With GFN1-xTB (tight binding), we obtain for Ge2Si in C2/m, monoclinic an isotropic aggregate V_S of 3.027 km/s and a θ_D from the mean sound velocity of 350.6 K.

With PBE, we obtain for Zr3GeO8 in Cmmm, orthorhombic an isotropic aggregate V_S of 4.259 km/s and a θ_D from the mean sound velocity of 613.4 K.

Calculations on AlNbO4 in Cmmm with LDA yield an isotropic aggregate V_S of 4.953 km/s and a θ_D from the mean sound velocity of 760.3 K.

With PBE, we obtain for OsPAs in Pmn21 an isotropic aggregate V_S of 3.644 km/s and a θ_D from the mean sound velocity of 474.2 K.